- Zn6CuHf2 [P-3m1], neutral V(Zn) center, 27-atom cell, from the pure elements: PET-OMat-S (machine-learned potential) defect formation energy 0.52 eV
- Zn2SeTe [R3m], neutral Te-on-Zn antisite (next to 1 Se and 3 Te), 28-atom cell, from the pure elements: LDA (remark: doubtful: it includes the strain energy of another functional's geometry) defect formation energy 2.47 eV